First-principles data

## Sc3SiTe2(010) surface (space group C2/m, no. 12), 18.0 Å thick film
PBEsol results
calculated bandgap energy: 0.00 eV

## Ge3Si13 (space group P1), neutral Si vacancy (site 3 of 7), 32-atom cell, Si-rich
PET-OMat-S (machine-learned potential) results
formation enthalpy: 3.26 eV

## Sc5Au4In (space group P4/mmm), (101) surface, 13.2 Å film
PBEsol results
density of states within about 0.2 eV of the Fermi energy: 0.897 states/eV per atom

## Ti2Ge (space group I4/mcm, no. 140)
r2SCAN results
E_form: -0.62 eV/atom

## SrAg2GaS4, (100) film, about 10 Å thick (on the ordered crystal's own axes)
mBEEF results
density of states within about 0.2 eV of the Fermi energy: 0.391 states/eV per atom

## MoPt3(110) surface (space group Pmmm, no. 47), 9.0 Å thick film
HSE06 results
calculated bandgap energy: 0.00 eV

## Cs2TcBr6, (110) film, about 11 Å thick (on the ordered crystal's own axes)
PBEsol results
electron work function: 5.32 eV

## Fe5Sn (space group C2/m)
r2SCAN results
atomic volume: 13.1 Å³ per atom